Calculated properties

formula & symmetry & system & method & result \\
\hline
monoclinic ZrW2NbC4 & C2/m, No. 12 & (001)-plane biaxial strain: +0.8% & r2SCAN meta-GGA & d_max from Nb to its first coordination shell 2.295 Å; strain perpendicular to the (001) plane -0.478 % \\
monoclinic ordered GaTa0.25Nb0.75O4 & C2, No. 5 & -3.6% uniaxial deformation along [001] & HSE06 hybrid DFT & d_max from Nb to its first coordination shell 2.160 Å; mean lateral strain ε_lat 0.885 % \\